Computed values

DFT-r2SCAN predicts that H on O's site in monoclinic HfO2 [P21/c] (threefold O site, charge +1) has a d(H–Hf) to the closest Hf atom of 2.09 angstrom, a spring constant for stretching between hydrogen and the closest hafnium atom of 1.5 eV/Å², a 2nd shortest H-Hf interatomic distance around H of 2.16 angstrom, a k_stretch(H–Hf) for the 2nd closest Hf atom to H of 0.1 eV/Å², a H–Hf distance (3rd nearest Hf atom) of 2.18 angstrom and a H–Hf bond-stretching force constant k (3rd closest Hf atom) of 0.1 eV/Å².